First-principles data

According to r2SCAN meta-GGA, B33 ZrNi (Cmcm) has a density of 7.52 g/cm³, an energy above competing phases of -68 meV/atom, a cohesive energy of 5.63 eV/atom and a states at Fermi level of 0.49 per eV per atom. When it is measured, the cohesive energy is 5.88 eV per atom (B33 (CrB type)).
At the r2SCAN+rVV10 level, tetragonal NbMo2Al (P42/mmc, No. 131) shows a density of 8.22 g/cm³, an energy above competing phases of 13 meV/atom, a cohesive energy of 5.88 eV/atom and a states at Fermi level of 0.53 per eV per atom.
At the DFT (PBEsol) level, LiNbO3-type MgTiO3 shows a density of 3.93 g/cm³. Experiment gives MgTiO3 (hexagonal, R-3) a density of 4 g/cm³ (approximate).
At the r2SCAN+rVV10 level, cubic CuSe (F-43m, No. 216) shows a density of 5.95 g/cm³, a cohesive energy of 3.58 eV/atom and a states at Fermi level of 0.79 per eV per atom. When CuSe (P63/mmc) is measured, the cohesive energy is 603 kJ/mol (heats of formation). When CuSe (klockmannite, P63/mmc) is measured, the density is 6.122 g/cm³ (298 K, X-ray density).